crystal, case, method, remark, contrib. of named motion to band [%]
hydroxylated (-111)-oriented monoclinic HfO2 surface with 2.3 × 10¹⁴ terminal and 2.3 × 10¹⁴ bridging OH per cm², "band of the skeletal bend at C bonded to two C and N (mixed with the bend of CH bonded to two C; the highest in wavenumber of 3 such; one mode per cell) at the reacting site after the step OH* + aniline → NHPh* + H2O, 1.3 nm² cell", r2SCAN+rVV10, the product may have lower forms, 50
hydroxylated α-Al2O3(0001) surface with 15.3 bridging OH groups per nm², "band of the Al-O stretch of OH bonded to two Al and Hf (mixed with the Hf-O stretch of OH bonded to Hf; one mode per cell) at the reacting site after the step O-HfCl3* + H2O → O-HfCl2(OH)* + HCl (earlier: HfCl4 binds at O-H and loses Cl as HCl), 1.4 nm² cell", r2SCAN+rVV10, "the product may have lower forms; less sure, as it couples to atoms that were held", 49
α-cristobalite SiO2(101) with 4.9 single silanols per nm², "band of the bend of OH bonded to Si (mixed with the motion of the slab's own bonds; one mode per cell) at the reacting site before the step O-HfCl3* + H2 → O-HfHCl2* + HCl (earlier: HfCl4 binds at O-H and loses Cl as HCl), 1.6 nm² cell", r2SCAN+rVV10, "less sure, as it couples to atoms that were held", 59
bare Rh(111), "band of the rock of CH3 bonded to two Rh (the higher in wavenumber of 2 such; one mode per cell) at the reacting site after the step AlMe3 → AlMe2* + Me*, 1.0 nm² cell", r2SCAN+rVV10, the product may have lower forms, 80
"Si(100)-(2×1), with one NH2 and one H on each dimer, and every NH2 on the same side of the row", "band of the rock of CH3 bonded to N (mixed with the rock of CH3 bonded to C; rock of CH2 bonded to C and N; the higher in wavenumber of 2 such; 3 modes per cell) at the reacting site after the step N-H* + Hf(NEtMe)4 → N-Hf(NEtMe)3* + HNEtMe, 1.2 nm² cell", r2SCAN+rVV10, the product may have lower forms, 32
clean Mo(110), "band of the bend of NH bonded to two Mo and N (the lower in wavenumber of 2 such; one mode per cell) at the reacting site after the step N2H4 → NHNH2* + H* (N2H4 dissociates at a bond to H), 1.1 nm² cell", r2SCAN+rVV10, the product may have lower forms, 74
bare buckled-dimer Ge(100)-p(2×2) surface, "band of the rock of CH3 bonded to N (mixed with the antisymmetric N-C stretch of CH3 bonded to N; the 4th highest in wavenumber of 4 such; one mode per cell) at the reacting site after the step SiMe3(NMe2) → SiMe3* + NMe2*, 1.3 nm² cell", r2SCAN+rVV10, the product may have lower forms, 67
β-Si3N4(0001) surface terminated with 6.0 NH2 and 6.0 NH per nm², "band of the bend of NH bonded to Hf and Si (one mode per cell) at the reacting site after the step N-H* + Hf(NEtMe)4 → N-Hf(NEtMe)3* + HNEtMe, 1.5 nm² cell", r2SCAN+rVV10, the product may have lower forms, 54
amorphous InGaZnO4 with a surface OH density of 6.9 nm⁻², "band of the In-O stretch of OH bonded to Ga and In (mixed with the skeletal bend at OH bonded to Ga and In; skeletal bend at Mo bonded to Cl and four O; one mode per cell) at the reacting site before the step O-MoO2Cl* + H2O → O-MoO2(OH)* + HCl (earlier: MoO2Cl2 binds at O-H and loses Cl as HCl), 1.2 nm² cell", r2SCAN+rVV10, "one small patch, and a learned potential made the glass; less sure, as it couples to atoms that were held", 49
"amorphous Si2N2O with 1.7 NH2, 3.4 OH and 3.4 NH per nm²", "band of the symmetric Si-N stretch of NH bonded to two Si (one mode per cell), 1.2 nm² cell", r2SCAN+rVV10, "one small patch, and a learned potential made the glass; less sure, as it couples to atoms that were held", 63
bare Al(111), "band of the skeletal bend at C bonded to O and Ru (mixed with the symmetric Ru-C stretch of C bonded to O and Ru; skeletal bend at Ru bonded to three Al and six C; the highest in wavenumber of 3 such; 2 modes per cell) at the reacting site after the step Ru(dmbd)(CO)3 → Ru(dmbd)(CO)2* + CO* (dmbd = 2,3-dimethylbutadiene), 1.1 nm² cell", r2SCAN+rVV10, the product may have lower forms, 42
"Ir(111), with a quarter layer of O in fcc hollows (2×2)", "band of the bend of CH bonded to two C and Ir (the 6th highest in wavenumber of 6 such; 3 modes per cell) at the reacting site after the step RuCp2 → Ru(C5H5)* + C5H5*, 1.0 nm² cell", r2SCAN+rVV10, the product may have lower forms, 77